Simulation summary

We ran transition-state theory on optB88-vdW//r²SCAN+rVV10 on the reaction AlH3(NMe3) → AlH3* + NMe3* (AlH3(NMe3) = trihydrido(trimethylamine)aluminium) at a full inhibitor layer of aniline (bound by aniline → C6H6N* + ½ H2; 5.4 per nm²) on clean Cu(111) (1.48 nm² surface unit cell, gas-phase pressure of 10 Pa) (remark: not checked against measurements; a surface atom is drawn up, over an unknown barrier; an inhibitor lifts off the surface, over an unknown barrier; from a constrained structure, not a true saddle; includes a rearrangement of the surface; other bonds change too; with estimated vibrations) and found that its Arrhenius parameter E$_{a}$ for the rate constant from the adsorbed state at 250 °C is 2.02 eV, its log10 of the rate constant from the adsorbed state in s⁻¹ at 250 °C is -7.1 and its log10 of the reactive uptake coefficient at 250 °C is -20.4. We ran transition-state theory on rev-vdW-DF2//r²SCAN+rVV10 on the reaction [C4H10O3P]* + Mo(CO)6 → [C4H10O3P]Mo(CO)5* + CO at a full inhibitor layer of butylphosphonic acid (bound by BuPO3H2 → PC4H10O3* + ½ H2; 5.6 per nm²) on clean (100)-oriented TiN surface (1.78 nm² surface unit cell, gas-phase pressure of 10 Pa) (remark: not checked against measurements; from a constrained structure, not a true saddle; with estimated vibrations) and found that its Arrhenius parameter E$_{a}$ for the rate constant from the adsorbed state at 250 °C is 7.57 eV, its log10 of the rate constant from the adsorbed state in s⁻¹ at 250 °C is -62.3 and its log10 of the reactive uptake coefficient at 250 °C is -77.5. When the reaction RuCp2 → Ru(C5H5)* + C5H5* (opening one of the surface's Si-O bonds; RuCp2 = bis(cyclopentadienyl)ruthenium) on a-SiO$_{2}$ in the dried state (surface concentration of free OH: 1.4/nm²) with Si sites that are strained and exposed (1.45 nm² surface unit cell, gas-phase pressure of 10 Pa) is calculated with transition-state theory on optB88-vdW//r²SCAN+rVV10 (remark: r2SCAN+rVV10 missed its lab check on sticking probabilities; an unconfirmed saddle; one patch of a glass that a learned potential made; the slab has a lower form; with estimated vibrations), the Arrhenius parameter E$_{a}$ for the rate constant from the adsorbed state at 250 °C is 0.90 eV, the log10 of the rate constant from the adsorbed state in s⁻¹ at 250 °C is 3.4, the base-10 logarithm of the reverse rate coefficient in s⁻¹ at 250 °C is 9.6 and the lg(r$_{f}$ / s⁻¹) per site, reverse reaction excluded, T = 250 °C is -0.8. When the reaction MoCl5 → MoCl4* + Cl* at a full inhibitor layer of (dimethylamino)trimethylsilane (bound by SiMe3(NMe2) → SiC3H9* + C2H6N*; 1.1 per nm²) on Ru(0001), with a quarter layer of O in hcp hollows (2×2) (1.76 nm² cell, gas at 10 Pa) is calculated with transition-state theory on rev-vdW-DF2//r²SCAN+rVV10 (remark: not checked against measurements; the inhibitors move aside, over an unknown barrier; with estimated vibrations), the Arrhenius parameter E$_{a}$ for the rate constant from the adsorbed state at 400 °C is 0.45 eV, the log10 of the rate constant from the adsorbed state in s⁻¹ at 400 °C is 9.9, the base-10 logarithm of the reverse rate coefficient in s⁻¹ at 400 °C is 6.7 and the lg(r$_{f}$ / s⁻¹) per site, reverse reaction excluded, T = 400 °C is 4.1. When the reaction Co(C5H5)(CO)* + H2 → Co(C5H5)(CO)(H2) (which leaves the surface, with the co-reactant's H-H bond parted) on amorphous Si3N4 with 4.3 NH2 and 4.3 NH per nm², carrying the product of CoCp(CO)2 → Co(C5H5)(CO)* + CO (1.16 nm² surface unit cell, gas-phase pressure of 10 Pa) is calculated with transition-state theory on r²SCAN+rVV10 (remark: not checked against measurements; a lower path may exist; a spin crossing wasn't calculated; a structure isn't fully relaxed; its edge-sharing tetrahedra may be unusually reactive; its electronic state is in doubt; one patch of a glass that a learned potential made; the precursor's own reaction is doubtful; the slab has a lower form), the Arrhenius parameter E$_{a}$ for the rate constant from the adsorbed state at 250 °C is 0.95 eV, the log10 of the prefactor of the reaction from the adsorbed state in s⁻¹ at 250 °C is 12.8, the log10 of the rate constant from the adsorbed state in s⁻¹ at 250 °C is 3.7, the base-10 logarithm of the reverse rate coefficient in s⁻¹ at 250 °C is 3.5 and the log10 of the reactive uptake coefficient at 250 °C is -9.6. We ran transition-state theory on HSE06-D3(BJ)//r²SCAN+rVV10 on the reaction HfCl4 → HfCl3* + Cl* at a full inhibitor layer of butyl(dimethylamino)dimethylsilane (bound by SiMe2(nBu)(NMe2) + H* → SiC6H15* + C2H7N; 2.5 per nm²) on amorphous HfO2 with 6.7 OH per nm² (1.19 nm² cell, gas at 10 Pa) (remark: not checked against measurements; from a constrained structure, not a true saddle; one patch of a glass that a learned potential made; the top may be a constrained point on the way into the layer; the top of the way in, as none of the reaction's own was located; with estimated vibrations) and found that its Arrhenius parameter E$_{a}$ for the rate constant from the adsorbed state at 250 °C is 1.13 eV, its log10 of the rate constant from the adsorbed state in s⁻¹ at 250 °C is 0.0 and its log10 of the reactive uptake coefficient at 250 °C is -11.4. We ran transition-state theory on rev-vdW-DF2//r²SCAN+rVV10 on the reaction HfCp(NMe2)3 → C11H22HfN3* + H* (by C-H scission; HfCp(NMe2)3 = (cyclopentadienyl)tris(dimethylamido)hafnium) at a full inhibitor layer of aniline (bound by aniline → C6H6N* + ½ H2; 2.7 per nm²), less one molecule per cell, on clean W(110) (1.48 nm² surface unit cell, gas-phase pressure of 10 Pa) (remark: not checked against measurements; an unconfirmed saddle; its electronic state is in doubt; with estimated vibrations) and found that its Arrhenius parameter E$_{a}$ for the rate constant from the adsorbed state at 250 °C is 0.10 eV and its log10 of the rate constant from the adsorbed state in s⁻¹ at 250 °C is 7.2. When the reaction F* + Hf(MeCp)2Me(OMe) → OMe* + Hf(MeCp)2MeF (Hf(MeCp)2Me(OMe) = methoxo(methyl)bis(methylcyclopentadienyl)hafnium) on fluorine-functionalized amorphous Al$_{2}$O$_{3}$ at a coverage of 7.2 F/nm² (2.22 nm² surface unit cell, gas-phase pressure of 10 Pa) is calculated with transition-state theory on ωB97M-V//r²SCAN+rVV10 (remark: r2SCAN+rVV10 missed its lab check on sticking probabilities; a higher saddle may lie on the way; one patch of a glass that a learned potential made; the slab has a lower form), the Arrhenius parameter E$_{a}$ for the rate constant from the adsorbed state at 250 °C is 1.23 eV, the log10 of the rate constant from the adsorbed state in s⁻¹ at 250 °C is 0.3, the base-10 logarithm of the reverse rate coefficient in s⁻¹ at 250 °C is 7.1 and the log10 of the reactive uptake coefficient at 250 °C is -0.1.